Calculated properties

r2SCAN+rVV10 run on Ag2BeSiS4 (I-4) finished: average volume per atom = 18.9 Å³ per atom